DFT results

PbAg2C2O6 (P-3); r2SCAN+rVV10; atomic volume 14.0 Å³ per atom
ScCo₅ (#191); MACE-MPA-0 (machine-learned potential); lowest q = 0 optical phonon frequency ν_opt (minus sign if imaginary) 84.00 cm-1
K2AgYb3S6 (C2/m); DFT (r2SCAN) (remark: doubtful); atomic volume 23.7 Å³ per atom
La₂Mg₆SiGe (#38); DFT (r2SCAN); average DOS within approximately ±0.2 eV of the Fermi level 0.431 states/eV per atom
Rb₂I₃BrF₂ (#107); PET-MAD-S 1.6 (machine-learned potential); heat of formation -1.58 eV/atom
Na₅BiO₅ (#12); SevenNet-0 (machine-learned potential); lowest q = 0 optical phonon frequency ν_opt (minus sign if imaginary) 98.86 cm-1
ScCoTiSi2 (C2/m); MS-B86bl; calculated bandgap energy 0.00 eV
Ni9ZnSb2 (I4/mmm), I4/mmm order with 67% unlike pairs; PET-OMat-S (machine-learned potential); speed of sound (shear waves, polycrystal) 2.786 km/s; Debye temperature from elastic constants 401.3 K
NaCaP (#216); DFT (LDA); G_H 26.24 GPa; Young's modulus (Voigt–Reuss–Hill average) 65.52 GPa; stiffness matrix element C11 83.92 GPa; stiffness matrix element C12 23.12 GPa; stiffness matrix element C44 23.78 GPa
ReSTe (Cm); DFT (LDA) (remark: doubtful: it includes the strain energy of another functional's geometry); heat of formation -0.19 eV/atom
Ir₂Rh₄Al₃Sn₃ (#47); DFT (PBEsol); atomic volume 15.0 Å³ per atom
BaGa₂B₂O₇ (#63), -4.5% biaxial strain in the (001) plane; HSE06+BSE; n at 589 nm including e–h interaction 1.837